{"compound": "V2Te9", "space_group": "C2/c", "method": "r2SCAN+rVV10", "Pugh's ratio B/G": 1.90, "longitudinal speed of sound [km s⁻¹]": 2.24, "shear sound velocity [km s⁻¹]": 1.25, "Debye sound velocity vD [km s⁻¹]": 1.39, "ΘD [K]": 131, "κL,min [W m⁻¹ K⁻¹]": 0.26}
{"compound": "iron americium oxide (FeAm3O6)", "space_group": "#36", "method": "r2SCAN+U", "effective density of states for holes at T = 300 K [per cm³]": 5.3e+19, "separation of the two highest valence bands in the VBM spin channel [eV]": 0.14, "absolute energy difference between the majority- and minority-spin VBMs [eV]": 2.30}